Computed values

a slab model of the monoclinic Hf0.5Zr0.5O2 (111) surface (P21/c, free-standing, 5 cation layers) (ordering: alternating Hf/Zr planes, surface substitution: O → 2 F, substitutions per face per cell: 4, cell area: 49 Å²) was studied in r2SCAN+rVV10 (remark: not checked against measurements), where its average bond length in cation layer 1 from the surface (averaged over both surfaces) equals 2.091 Å, its average bond length in cation layer 2 from the surface (averaged over both surfaces) equals 2.135 Å and its average bond length in cation layer 3 from the surface (averaged over both surfaces) equals 2.133 Å.

Within r2SCAN+rVV10, a free-standing (01-11) film of 6 cation layers cut from hexagonal (P-3m1) La2O3 (indexed on a 3.9 × 3.9 × 6.1 Å cell, 2×1 cell, with 1 × (O replaced by 2 Cl) on each face per 55 Å² cell) (remark: not checked against measurements) is found to have an average bond length in cation layer 1 from the surface (averaged over both surfaces) of 2.489 Å, an average bond length in cation layer 2 from the surface (averaged over both surfaces) of 2.443 Å and an average bond length in cation layer 3 from the surface (averaged over both surfaces) of 2.448 Å.